Formula & Symmetry & Case & Method & κ$_L$ along a in a single 100 nm grain [W m-1 K-1] & b-axis κ$_{ph}$ within one 100 nm crystallite [W m-1 K-1] & Lattice thermal conductivity along the c axis within a single 100 nm grain [W m-1 K-1] \\
\hline
MnZrTe$_3$ & P2$_1$/m, No. 11 & at T = 600 K & r2SCAN+rVV10 & 0.56 & 0.98 & 0.92 \\
Sr$_4$Cu$_2$O$_7$ & P2$_1$/c, No. 14 & at T = 300 K & DFT (r2SCAN) & 3.1 & 2.6 & 2.8 \\
SrBiO(AsO$_4$) & P$\bar{1}$, No. 2 & at T = 600 K & DFT (r2SCAN) & 1.4 & 1.3 & 1.5 \\
AlPSe$_3$S & P1, No. 1 & at T = 300 K & r2SCAN+rVV10 & 2.7 & 2.6 & 3.0 \\
4H-PbI2 & P63mc & at 300 K & r2SCAN+rVV10 & 0.70 & 0.70 & 0.29 \\
Al2SbP & I-42d & at 600 K & r2SCAN+rVV10 & 5.3 & 5.3 & 4.9 \\
NbO$_2$I & Pnma, No. 62 & at T = 300 K & r2SCAN+rVV10 & 0.56 & 7.7 & 8.9 \\
CrP$_2$O$_8$ & C2/c, No. 15 & at T = 300 K & DFT (r2SCAN) & 6.9 & 4.7 & 2.9 \\